According to N12, Ti3Fe2In (#123) has a DOS near E_F (about ±0.4 eV) of 0.745 states/eV per atom.
At the r²SCAN level, HfZr5N6 (#187) shows a DOS near E_F (about ±0.4 eV) of 0.258 states/eV per atom.
At the PBEsol level, HfNb3Ti2N6 (#156) shows a DOS near E_F (about ±0.4 eV) of 0.349 states/eV per atom, a polycrystalline shear modulus in the Voigt-Reuss-Hill approximation of 170.6 GPa, a VRH Young's modulus of 432.8 GPa, an elastic stiffness c11 of 578.4 GPa, an elastic stiffness c12 of 178.8 GPa and an elastic stiffness c13 of 165.1 GPa.
According to r²SCAN, Ti4Bi2Sb5As (#38) has a DOS near E_F (about ±0.4 eV) of 0.392 states/eV per atom, a highest phonon frequency at q = 0 for the cell used in the calculation of 271.6 1/cm and a mixing enthalpy with respect to Fmm2 Ti2BiSb3 and Fmm2 Ti2BiAs3 of 10.44 meV/atom.
At the LDA level, Y2CoNiSe6 (#148) shows a DOS near E_F (about ±0.4 eV) of 0.536 states/eV per atom.
According to LDA, Ni5AuSn6 (R-3) (at 8 GPa) has a DOS near E_F (about ±0.4 eV) of 0.436 states/eV per atom.
At the PBEsol level, Co3Al2Ga (#164) shows a DOS near E_F (about ±0.4 eV) of 0.547 states/eV per atom, a polycrystalline shear modulus in the Voigt-Reuss-Hill approximation of 107.2 GPa, a VRH Young's modulus of 272.3 GPa, a highest phonon frequency at q = 0 for the cell used in the calculation of 364.0 1/cm, a mixing enthalpy with respect to Pm-3m CoAl and Pm-3m CoGa of -2.296 meV/atom and a Hill-averaged Poisson ratio of 0.270.
According to PBEsol, Ti2NbAlC2 (P63mc) has a DOS near E_F (about ±0.4 eV) of 0.339 states/eV per atom, a polycrystalline shear modulus in the Voigt-Reuss-Hill approximation of 137.8 GPa, a VRH Young's modulus of 329.9 GPa, an elastic stiffness c11 of 370.8 GPa, an elastic stiffness c12 of 84.12 GPa and an elastic stiffness c13 of 101.7 GPa.
At the HSE06 level, ordered Hf0.5Zr2.5N (#5) shows a DOS near E_F (about ±0.4 eV) of 0.370 states/eV per atom and a mixing enthalpy with respect to P6322 Hf3N and P6322 Zr3N of -0.851 meV/atom.
At the rSCAN level, CuPtSn8 (#21) shows a DOS near E_F (about ±0.4 eV) of 0.385 states/eV per atom.
At the PBEsol level, WNi3Zn2 (#123) shows a DOS near E_F (about ±0.4 eV) of 0.533 states/eV per atom.
According to r2SCAN+D3(BJ)-ATM, ordered TiS1.25Te0.75 (#156) (+2.4% uniaxial strain along [11-20]) has a DOS near E_F (about ±0.4 eV) of 0.479 states/eV per atom, an E_strained − E_unstrained of 3.603 meV/atom and a uniaxial stress (tension positive) of 2.276 GPa.